compound	space group	system	measured	functional	remark	result
fluorinated monoclinic HfO2(001), with 7.6 bridging F per nm²	-	recoil ejection of F from the surface, kick 25° from the outward normal at a random open azimuth to the F atom, which has 2 F-Hf bonds to the surface and is outermost, 1.06 nm² cell at 0 K	-	DFT-r2SCAN	-	mean length of its F-Hf bonds to the surface (before the kick) 2.10 Å; Bader effective charge of the struck fluorine atom before momentum transfer -0.73 e; average QTAIM charge of the Hf atoms directly bonded to it before the impulse 2.65 e
oxygen vacancy in 2:1:3 amorphous In-Ga-Zn oxide (In:Ga:Zn cation ratio)	-	sample average, E_F set to the CBM, μ = ½E(O2)	-	DD-PBE0	a learned potential made the glass; not checked against measurements	sum of the lowest formation energy and the long-range migration barrier, charge +2 3.70 eV
V_O + 1H defect complex in low-density a-InGaZnO4, ρ = 4.75 g cm⁻³	-	site average	-	DD-PBE0 + transition-state theory with r²SCAN prefactors	a learned potential made the glass; not checked against measurements	log10(k/s⁻¹) for the lowest-barrier M–H → hydroxyl conversion at 100 °C, q = +1 -3.5; log10(k/s⁻¹) for the lowest-barrier M–H → hydroxyl conversion at 250 °C, q = +1 1.3; log10(k/s⁻¹) for the lowest-barrier M–H → hydroxyl conversion at 400 °C, q = +1 4.0
Ru(0001) (clean surface)	-	MoO2Cl2 adsorbed on a full inhibitor layer of (dimethylamino)trimethylsilane (bound by SiMe3(NMe2) → SiC5H14N* + ½ H2; 1.9 per nm²), less one molecule per cell,, in-plane cell area 1.57 nm²	-	r²SCAN+rVV10	not checked against measurements	molecular E_ads, negative for exothermic adsorption -3.60 eV
O vacancy with added N near the interface of orthorhombic Hf0.5Zr0.5O2(100) on amorphous SiO2	-	orthorhombic Hf0.5Zr0.5O2 side, distance to interface 1 = 0.3 Å	-	TASK	one site in one model; shallow levels aren't counted; the passivant doesn't stay bonded at the defect; includes a wider rearrangement of the stack	stable charge q for E_F at the VBM of orthorhombic Hf0.5Zr0.5O2 4 e; favoured charge state with the Fermi level at the conduction band edge of orthorhombic Hf0.5Zr0.5O2 -1 e
the gas-phase dissociation WF3Cl2 → WF3Cl + Cl	-	-	-	r²SCAN-D4//ωB97X-D3(BJ)	not checked against measurements; a ground state's spin is unsure	ΔE_diss(0 K) 3.61 eV
gaseous Mo(CH3)I3	-	-	-	PBE0-D3(BJ)//ωB97X-D3(BJ)	the singlet is spin-contaminated, so the true gap may be twice this	S–T gap (E_singlet − E_triplet) 36.7 kJ/mol
a free-standing (101) film of 8 cation layers cut from polar orthorhombic (Pca21) ZrO2	-	polar axis c, with 2 × (OH⁻ added on the positive face and H⁺ added on the negative face) per 37 Å² cell	-	r²SCAN+rVV10	not checked against measurements; it may have no barrier to the lower form; only metastable	bond length averaged over cation layer 1 counting inward from the face toward which the polarization points 2.041 Å; bond length averaged over cation layer 2 counting inward from the face toward which the polarization points 2.147 Å; bond length averaged over cation layer 3 counting inward from the face toward which the polarization points 2.178 Å; bond length averaged over cation layer 4 counting inward from the face toward which the polarization points 2.163 Å; bond length averaged over cation layer 5 counting inward from the face toward which the polarization points 2.152 Å; bond length averaged over cation layer 6 counting inward from the face toward which the polarization points 2.167 Å
reaction N2* → 2 N* on Al-terminated θ-CuAl2(001)	-	-	-	harmonic transition-state theory on optB88-vdW//rev-vdW-DF2	the same calculation in rev-vdW-DF2 missed its lab check on barriers	base-10 logarithm of the per-site reverse rate constant in s⁻¹ at 300 °C and unit coverages -15.9; log10 γ at 300 °C, γ = reaction probability per gas-surface collision -4.4
a-Si3N4 with 4.3 NH2/nm² and 4.3 NH/nm²	-	MoO2Cl2 adsorbed on a full inhibitor layer of acetic acid (bound by AcOH + NH2* → C2H3O2* + NH3; 4.3 per nm²), less one molecule per cell,, in-plane cell area 1.16 nm², pressure of the gas 10 Pa	-	transition-state theory on optB88-vdW//r²SCAN+rVV10	not checked against measurements; one patch of a glass that a learned potential made; the slab has a lower form; with estimated vibrations	log10 θ_eq of the intact molecule at 400 °C, neglecting reactions -3.9
bare (100) face of TiN	-	MoO2Br2 adsorbed on a full inhibitor layer of aniline (bound by aniline → C6H6N* + ½ H2; 4.5 per nm²), less one molecule per cell,, in-plane cell area 1.78 nm²	-	transition-state theory on optB88-vdW//r²SCAN+rVV10	not checked against measurements; with estimated vibrations	Arrhenius E_a for molecular desorption at 400 °C 3.60 eV; lg(k_des/s⁻¹), molecular desorption, T = 250 °C -15.6; lg(k_des/s⁻¹), molecular desorption, T = 400 °C -7.9; lg(k_des/s⁻¹), molecular desorption, T = 550 °C -3.0
inward diffusive transport of B at the mixed Al–Sc termination of Al3Sc(111)	-	boron at 1.1 atoms per nm², moving from its lowest energy minimum at depths up to 2.15 Å to its lowest at depths of 2.15 to 4.3 Å	-	RPBE + harmonic transition-state theory on rescaled rev-vdW-DF2 geometries and vibrations	not checked against measurements; a host atom moved far off its site	decimal logarithm of the rate constant k in reciprocal seconds at 200 °C -6.3; decimal logarithm of the rate constant k in reciprocal seconds at 300 °C -3.0; decimal logarithm of the rate constant k in reciprocal seconds at 400 °C -0.7
a shorted capacitor of tetragonal (P4mm) PbTiO3 (001) between Pt(001) electrodes	-	17 cation planes thick, ending in TiO2, fcc Pt strained to fit the film, abrupt single-domain model, with Zr in place of all the outermost cations at its top interface, polarized away from the top interface, planes counted from the interface that the polarization points away from	-	r²SCAN+rVV10	not checked against measurements	mean QTAIM charge of the cations in cation plane 7 2.29 e; mean QTAIM charge of the cations in cation plane 8 1.43 e; mean QTAIM charge of the cations in cation plane 9 2.29 e; mean QTAIM charge of the cations in cation plane 10 1.43 e; mean QTAIM charge of the cations in cation plane 11 2.29 e; mean QTAIM charge of the cations in cation plane 12 1.43 e
Ti	P63/mmc	(0001) surface, unreconstructed	Ti (hcp, P63/mmc): work function 4.45 eV ((0001) face)	RPBE on rescaled PBEsol geometries	not checked against measurements	workfunction 4.27 eV
amorphous Al2O3 with 7.2 F per nm²	-	surface Al atom (bonded to F and 4 O, and to O of the adsorbate; 1.8 Å below the adsorbate-free surface's top heavy atom) beside intact adsorbed CoCp(CO)2, coverage 0.90 per nm²	-	r²SCAN+rVV10	one small patch, and a learned potential made the glass; the surface is metastable, as it has a lower form; a bond of the surface opens	bond length d(Al-F) 1.81 Å; minimum Al–O bond length 1.83 Å; longest Al-O bond distance 2.08 Å; Al–O(ads) bond length 1.99 Å
amorphous In-Ga-O with In:Ga = 3:1	-	O atom (neighbours Ga at 1.84 Å (which has 4 O), In at 2.11 Å (5 O), In at 2.21 Å (6 O); 2.57 Å from the defect) at an O vacancy (charge 0; the missing O was bonded to 2 In and 2 Ga; nearest metals Ga at 1.8 Å, In at 1.9 Å, Ga at 2.2 Å, In at 2.7 Å and Ga at 3.3 Å), broadened by 1 eV, energy scale aligned to the experimental peak of ZnO	-	r²SCAN with half a core hole	not checked against measurements; a learned potential made the glass; it may ionize in a larger cell	O K-edge XANES peak height (absolute cross section, peak 1 of 3) 1.25 Mb; maximum cross-section σ_max of O K-edge absorption peak 2 of 3 0.85 Mb; O K-edge XANES intensity at the top of peak 3 of 3 (as a cross section) 0.59 Mb